Computed values

spin-polarised G0W0@HSE06 run on MnF6 (space group P-1, #2) finished: margin from the conduction edge up to the lowest empty d level by G0W0 from HSE06 = 0.00 eV
r²SCAN+U+rVV10 run on TiCO3 (space group P-1) finished: volume = 11.2 Å³/atom
DFT-r2SCAN run on SiBCP (space group R3m, #160), temperature: 300 finished: lattice thermal conductivity along c at 300 K by the Boltzmann equation in r2SCAN = 286.10 W/(m K)
r²SCAN+rVV10 run on AgBi2Te4 (space group P-1, #2) finished: net moment = 0.00 μB/atom
DFT-HSE06 run on Cu9CoO5 (space group P2/c, #13) finished: theoretical band gap = 1.67 eV
r²SCAN+U run on NiWSiO6 (space group Cc) finished: density = 6.16 g/cm³, energy above competing phases = 85 meV/atom
r²SCAN+DMFT at 600 K run on CaVSi2O6 (space group C2/c, #15), double counting: following, bands: r2scan, kelvin: 600 finished: magnetic ions' share of the states at the poorer edge of the gap by DMFT, taken as 0 if there is no gap or a wide band sets it = 42 %
r²SCAN+rVV10 run on YAuF6 (space group C2/m, #12) finished: energy of formation = -2.85 eV/atom